Calculated properties

Within HSE06 (partly with r2SCAN force constants) + T-matrix and Boltzmann transport, Co$_{Zn}$ in ZnInGaO$_4$ in R3m, no. 160 (ordered cell, q = +1, 4 unpaired spins, no phonon-electron scattering, n$_{def}$ = 1e20 cm⁻³, isotropic average) (remark: the same calculation in r2SCAN missed its lab check on dopants that give free carriers; leaves out scattering by the defect's spin or reorientation; the change in the bonds probably reaches beyond the atoms calculated; the real, disordered material conducts heat much less well) is found to have a κ$_L$ (300 K, defect mass perturbation only) of 24.6 W/m·K.

Ca on C's site in 4H-SiC in P63mc (4H polytype, hexagonal (h) C site, charge +2, Ca relaxed off the site, no free-carrier scattering, 1e20 defects/cm³, averaged over directions) was studied in PBEsol (partly with r2SCAN force constants) + T-matrix and Boltzmann transport (remark: the same calculation in r2SCAN missed its lab check on dopants that give free carriers; may not be converged in the phonon mesh; rough, as its electronic state depends on the k-points), where its κ$_L$ (300 K, defect mass perturbation only) equals 293 W/m·K.